Computed values

r2SCAN and PBEsol+U run on V₃GaCoSe₈ (R3m) finished: strongest infrared line = 253 cm-1, strongest infrared line's intensity = 380 km/mol, total infrared intensity = 972 km/mol, highest polar longitudinal frequency = 338 cm-1